Computed values

GaCmO3 [No. 62]
functional: r2SCAN meta-GGA
nearest neighbours (Ga–O): 1.98 Å
nearest neighbours (Cm–O): 2.34 Å

La3Rh7P4 [No. 12]
functional: r2SCAN meta-GGA
nearest neighbours (Rh–P): 2.36 Å
nearest neighbours (La–Rh): 2.93 Å
nearest neighbours (La–P): 2.97 Å

La4Sn2Si [No. 12]
functional: r2SCAN meta-GGA
nearest neighbours (La–Si): 3.00 Å
nearest neighbours (Sn–Sn): 3.03 Å

Bi5O7(NO3) [No. 14]
functional: r2SCAN meta-GGA
nearest neighbours (N–O): 1.24 Å
nearest neighbours (Bi–O): 2.06 Å

Ba3Pt2Zn4 [No. 12]
functional: r2SCAN meta-GGA
nearest neighbours (Pt–Zn): 2.55 Å
nearest neighbours (Ba–Zn): 3.39 Å
nearest neighbours (Ba–Pt): 3.41 Å

Sr3ZnAl3 [No. 12]
functional: r2SCAN meta-GGA
nearest neighbours (Zn–Al): 2.59 Å
nearest neighbours (Al–Al): 2.78 Å
nearest neighbours (Sr–Zn): 3.28 Å
nearest neighbours (Sr–Al): 3.35 Å

Ti5In [No. 189]
functional: r2SCAN meta-GGA
nearest neighbours (Ti–Ti): 2.91 Å
nearest neighbours (Ti–In): 2.92 Å

ordered Hf2.5Zr0.5C2 [No. 12]
functional: r2SCAN meta-GGA
nearest neighbours (Hf–C): 2.24 Å
nearest neighbours (Zr–C): 2.35 Å

GaSiF5 [No. 71]
functional: r2SCAN meta-GGA
nearest neighbours (Si–F): 1.65 Å
nearest neighbours (Ga–F): 2.50 Å

Na2MnInS4 [No. 10]
functional: r2SCAN meta-GGA
nearest neighbours (Mn–S): 2.45 Å
nearest neighbours (In–S): 2.59 Å
nearest neighbours (Na–S): 2.81 Å

BaEu [No. 129]
functional: r2SCAN meta-GGA
nearest neighbours (Eu–Eu): 3.76 Å
nearest neighbours (Ba–Ba): 4.22 Å

La4Cu3MoO12 [No. 11]
functional: r²SCAN+U
nearest neighbours (Mo–O): 1.81 Å
nearest neighbours (Cu–O): 1.83 Å
nearest neighbours (La–O): 2.40 Å